Simulation summary

Formula	Symmetry	Case	Method	Remark	Result	observed
Ru5Ir	P-62m	(10-10) surface, 16.2 Å film	LDA	-	average DOS within approximately ±0.2 eV of the Fermi level 1.194 states/eV per atom	-
Y4SiAs2Se	I-4m2	Sb substituting for As (site 2 of 2), 1 in 8	mBEEF	-	average DOS within approximately ±0.4 eV of the Fermi level 0.142 states/eV per atom	-
CaCuAl	I4/mmm, #139	neutral aluminum interstitial (Al(i)), supercell of 30 atoms	HSE06	-	average DOS within approximately ±0.4 eV of the Fermi level 0.267 states/eV per atom	-
IrCo2Ga	F-43m, #216	(110) surface, thickness t = 4.1 Å	HSE12s	-	average DOS within approximately ±0.2 eV of the Fermi level 0.311 states/eV per atom; largest atomic spin magnetic moment 2.569 μ_B	-
GeS2	I-42d, #122	magnesium substituting for germanium (Mg(Ge)), substituted fraction x = 1/10	SevenNet-l3i5 (machine-learned potential)	-	substitutional energy 0.13 eV	-
ScSb3Se3Te3	Cm, #8	-	HSE06+D3	-	lattice parameter a 7.084 Å; lattice parameter b 4.093 Å; lattice parameter c 20.03 Å	-
Zr2AlFe7Au2	Cmm2	close pair	HISS	doubtful: the cells may be in different spin or electronic states, so their differences needn't come from the stated change	average DOS within approximately ±0.4 eV of the Fermi level 0.317 states/eV per atom; near-EF spin polarization -11.33 %; total spin magnetic moment of the cell 36.73 μ_B; largest atomic spin magnetic moment 3.201 μ_B	-
Ba2Al	P-62m	Sn substituting for Al (3-fold site), 16.7% Sn	HSE06	-	average DOS within approximately ±0.4 eV of the Fermi level 0.939 states/eV per atom	-
InGaAl2P4	I-4, #82	neutral phosphorus interstitial (P(i)), 32-site supercell, all Δμ = 0 relative to the elemental phases	r²SCAN+D3(BJ)	-	formation enthalpy 3.52 eV	-
MgScCu2Ga2	P-3m1, #164	(11-20) surface, thickness t = 6.4 Å	vdW-DF3-opt1	-	electron work function 4.47 eV	-
LaCuNiGe2	P4/nmm, #129	(100) surface, thickness t = 6.3 Å	r²SCAN+rVV10	-	surface energy γ 1.59 J/m2	-
CaZr4Zn5	P4/mmm, #123	(110) surface, thickness t = 4.7 Å	r2SCAN	-	average nearest-neighbor distance ⟨dNN⟩ 2.798 Å; slab thickness between the outermost nuclei 2.934 Å; shortest interatomic contact 2.703 Å	-
ZrTi2Pt3Si3	P3m1, #156	-	HSE12s	-	theoretical VBM–CBM gap 1.59 eV	-
PdAgS4	P2/c	(010) surface, 3.9 Å film	vdW-DF-cx	-	average DOS within approximately ±0.2 eV of the Fermi level 0.399 states/eV per atom	-
Sc2HfIr3	P4/mmm, #123	-	r2SCAN	-	E_form -1.11 eV atom⁻¹	-
CdZn3STe3	Pmm2, #25	neutral missing tellurium atom (v(Te)) (next to 2 Cd and 2 Zn), 32-site supercell, all Δμ = 0 relative to the elemental phases	LDA	doubtful: it includes the strain energy of another functional's geometry	formation enthalpy 2.44 eV	-
K2MgCoH6	P-3, #147	neutral lithium interstitial (Li(i)), 30-site supercell, all Δμ = 0 relative to the elemental phases	rev-vdW-DF2	doubtful: it includes the strain energy of another functional's geometry	formation enthalpy 0.83 eV	-
Sc2InC	R-3m, #166	tin substituting for indium (Sn(In)), substituted fraction x = 1/7	MS-B86bl	-	average DOS within approximately ±0.4 eV of the Fermi level 0.437 states/eV per atom	-
Sr3Au2In7	C2/m	Sn substituting for In (7-fold site), 1 in 21	r2SCAN	-	average DOS within approximately ±0.4 eV of the Fermi level 0.387 states/eV per atom	-
Hf3NbRh12	Im-3m, #229	-	r2SCAN	-	atomic volume 14.8 Å³/atom	-
SbS2	C2/m, #12	-	TM	doubtful: it includes the strain energy of another functional's geometry	E_form -0.30 eV atom⁻¹	-
Ag7Al3	P-1, #2	(100) surface, thickness t = 7.8 Å	N12	-	theoretical VBM–CBM gap 0.00 eV	-
SrRu2O6	P-31m, #162	(11-20) surface, thickness t = 7.9 Å	PET-MAD-S 1.6 (machine-learned potential)	-	surface energy γ 0.94 J/m2	-
Cu2C3S3	P-1, #2	antimony substituting for carbon (Sb(C)) (site 1 of 3), substituted fraction x = 1/12	r2SCAN	-	average of the 2 shortest interatomic distances from the doping site 2.114 Å; lattice volume change on a per-atom basis 8.523 %	-
BaV2O6	C2/m, #12	-	r2SCAN	-	theoretical minimum direct energy gap 3.273 eV	-
CaF2	Fm-3m, #225	barium substituting for calcium (Ba(Ca)), dopant: Ba, 6.25%	HSE06	-	theoretical widest band gap in the vicinity of the Fermi level 9.244 eV; theoretical HOMO-LUMO gap 9.244 eV	undoped CaF2 (fluorite, Fm-3m): band gap 12.0 eV
6R-TaS2	-	erbium substituting for tantalum (Er(Ta)) (site 1 of 2), substituted fraction x = 1/8	rVV10	-	average DOS within approximately ±0.4 eV of the Fermi level 0.599 states/eV per atom; near-EF spin polarization -23.13 %	-
VOBr2	Immm, #71	atomically thin sheet, layer number N = 1	HISS	-	theoretical VBM–CBM gap 1.53 eV	-
Al4In2PSb5	Aem2, #39	-	MACE-MPA-0+D3(BJ) (machine-learned potential)	-	G_Hill 23.38 GPa; VRH-averaged elastic modulus E 61.85 GPa; maximum zone-centre phonon frequency ω_max of the modelled cell 403.5 cm-1; formation energy referenced to the Pmm2 phases of In6PSb5 and Al6PSb5 1.650 meV per atom; ν_VRH 0.323; empirical-model Hv 3.530 GPa	-
Mo2SSeTe2	C2/m	-	HSE06+D3	-	theoretical minimum direct energy gap 1.615 eV	-
Cu3Au-type Pt3In	-	nickel substituting for platinum (Ni(Pt)), substituted fraction x = 1/24	HSE06	doubtful: it includes the strain energy of another functional's geometry	substitutional energy 0.57 eV	-
InSn	P-6m2, #187	cadmium substituting for indium (Cd(In)), substituted fraction x = 1/18	LDA	doubtful: it includes the strain energy of another functional's geometry	substitutional energy 0.18 eV	-